According to HISS, O-vacancy defect near the interface of an amorphous Al₂O₃ film on amorphous InGa₃Zn₂O₈ (2.8 Å into the amorphous InGa3Zn2O8 from interface 2, at a site bonded to 3 Ga + 1 Zn) (remark: one site in one model; one charge is only metastable; a lower structure may be missing; the same calculation in HSE06 missed its lab check) has a transition level above valence band of amorphous InGa3Zn2O8 (+2/+1) of 4.98 eV. At the TASK level, an O vacancy near the interface of amorphous HfO2 on amorphous InGa3Zn2O8 (0.2 Å into the amorphous HfO2 from interface 1, at a site bonded to 2 Hf + 1 In) (remark: one site in one model; one charge is only metastable; includes a wider rearrangement of the stack; a lower structure may be missing; the same calculation in HSE06 missed its lab check) shows a transition level above valence band of amorphous InGa3Zn2O8 (+2/0) of 3.31 eV.